DFT results

Formula  Theory  Shortest bond from adsorbate Ta to surface N [Å]  Shortest bond from adsorbate Ta to surface Ta [Å]  Shortest bond from adsorbate C to surface Ta [Å]  Shortest bond from adsorbate O to surface Ta [Å]  Longest Ta-C bond length within the adsorbate [Å]  Longest C-C bond length within the adsorbate [Å]
TaCp(CO) adsorbed on N-terminated ε-TaN(10-11)  rev-vdW-DF2  2.03  2.93  2.25  2.15  2.46  1.43